RPBE//r²SCAN+rVV10 gives the reaction HCl(g) → HCl(surface, split or whole) on initially bare tetragonal SrTiO3(001), SrO-ended, after adsorbing 9.9 HCl per nm² (1.21 nm² cell) (remark: not checked against measurements; a rebuilt layer, which a real surface needn't reach) a mean ΔE_rxn from zero up to this coverage of -1.43 eV and an incremental reaction energy, averaged from 7.4 per nm² up to this coverage of -0.91 eV.
rev-vdW-DF2//r²SCAN+rVV10 gives the reaction HF(g) → F(surface) + 1/2 H2(g) on W(110) + 0.5 ML O (2×1, 3-fold hollow) + 7.1 F(ads) per nm² (1.13 nm² cell) (remark: r2SCAN+rVV10 missed its lab check; a rebuilt layer, which a real surface needn't reach) a mean ΔE_rxn from zero up to this coverage of -0.92 eV.